First-principles data

| formula | space group | case | theory | remark | result |
|---|---|---|---|---|---|
| ZrGa2Al | I-4m2 | (100) facet, 5.8 Å thick | HSE06 hybrid DFT | - | workfunction 3.99 eV |
| MgZrN2 | I41/amd | (110) facet, 4.7 Å thick | HSE06 hybrid DFT | - | calculated band gap 0.94 eV |
| RhNi4 | I4/m | (100) facet, 8.4 Å thick | HSE06 hybrid DFT | doubtful: the cells may be in different spin or electronic states, so their differences needn't come from the stated change | density of states within about 0.2 eV of the Fermi energy 0.267 states/eV per atom; DOS spin polarization near E_F -21.25 %; maximum site-projected spin moment 1.139 μ_B |
| Hf2TaGe2 | P4/mbm | - | DFT (PBEsol) | - | formation enthalpy -0.71 eV per atom |
| AcCoOsO6 | P312 | neutral point defect H_{i}, 27-atom host supercell | r2SCAN meta-GGA | - | density of states within about 0.4 eV of the Fermi energy 0.230 states/eV per atom; DOS spin polarization near E_F 92.85 %; M_tot per cell 7 μ_B; maximum site-projected spin moment 1.354 μ_B |
| Mg3TiNi4 | P4/mmm | (110) facet, 4.2 Å thick | DFT (PBEsol) | - | workfunction 3.64 eV |
| W5Mo4 | C2/m | (100) facet, 14.1 Å thick | r2SCAN meta-GGA | - | workfunction 4.00 eV |
| YCoAl2 | - | film, in (001) orientation,, approx. thickness 14 Å, Si instead of the outermost Al | DFT (PBEsol) | - | mean nearest-neighbour (NN) spacing 2.453 angstrom; thickness between the outermost atoms 12.44 angstrom; distance from a substituted site to the nearest host atom in the film 2.270 angstrom |
| Sc8GeAs5 | I-4 | Nb substituting for Sc (site 2 of 2), 1 in 16 | HSE06 hybrid DFT | - | density of states within about 0.4 eV of the Fermi energy 0.627 states/eV per atom |
| Co3Zn | R-3m | - | r2SCAN meta-GGA | - | magnetization M 1.32 μB per atom |
| Sc6Ag5Bi | Immm | - | r2SCAN meta-GGA | - | length of lattice vector a 4.888 angstrom; lattice parameter b 6.897 angstrom; lattice parameter c 14.78 angstrom |
| Y4Au5In | P4/mmm | (110) facet, 7.5 Å thick | DFT (PBEsol) | - | workfunction 3.47 eV |